Calculated properties

Calculations on AcSe<sub>2</sub>(112) (P2<sub>1</sub>/c, monoclinic) with r2SCAN+rVV10 yield a specific surface energy of 0.75 J/m^2.
With DFT-r2SCAN, we obtain for ZnInAlO<sub>4</sub> (Cmcm, orthorhombic) a ρ of 5.59 g cm⁻³, a formation energy ΔE<sub>cp</sub> relative to the most competing phases of 92 meV/atom and an E<sub>coh</sub> per atom of 4.94 eV/atom.
With DFT-r2SCAN, we obtain for BeAl<sub>2</sub>SnN<sub>4</sub> (Pmc2<sub>1</sub>, orthorhombic) a calculated direct band gap of 2.99 eV.
Calculations on the (14-1) surface of CaLaCuGaO5 (Cm) with DFT-r2SCAN (remark: may be polar) yield a specific surface energy of 1.15 J/m^2.
With DFT-r2SCAN, we obtain for ZnPt<sub>3</sub>O<sub>7</sub>(0001) (R-3, rhombohedral) a specific surface energy of 0.25 J/m^2.
Calculations on the (0001) surface of W3MoS8 (P-6m2) with HSE06, as a correction to r2SCAN+rVV10 yield an IP (HSE06) of 5.31 eV and an electron affinity χ calculated with HSE06 of 4.07 eV.
Calculations on GaSbTe<sub>2</sub> (Pnma, orthorhombic) with r2SCAN+rVV10 yield a G-modulus of 13 GPa and a Young's modulus E of 32 GPa.
With DFT-r2SCAN, we obtain for Nb<sub>4</sub>Ir<sub>3</sub>B<sub>6</sub> (P-6m2, hexagonal) (no spin) a formation energy of -0.49 eV/atom.